Calculated properties

We ran r²SCAN+SOC on CuTe in R3m and found that its DOS within ~0.2 eV of E$_{F}$ is 0.630 states/eV per atom.
We ran BEEF-vdW on Ba$_{3}$Sc$_{2}$Cu$_{2}$O$_{5}$S$_{2}$ in #139 and found that its cell volume per atom is 17.2 Å3/atom.